First-principles data

bulk SiGe (F-43m) in which 3.12% of the silicon sites are occupied by selenium (impurity density 7.3×10²⁰ cm⁻³), ordered alloy, neutral dopants in a periodic supercell, undoped r2SCAN lattice parameters, -43m site symmetry by r2SCAN meta-GGA (remark: not checked against measurements) -> average distance from Se to its nearest neighbors 2.602 Å, off-site displacement of the selenium atom 0.00 Å, average nearest-neighbor distance of the replaced atom in the undoped crystal 2.402 Å, mean lattice strain Δa/a on cell relaxation 0.200 %, Δa/a per unit doping concentration 2.73 Å³, computed Eg(strained) − Eg(unstrained) for the dopant-induced lattice strain alone 0.009 eV